HSE06 hybrid DFT run on O₈SrTi₄ [P1̄, No. 2] finished: magnitude of the largest Ti magnetic moment within atomic spheres = 0.65 μB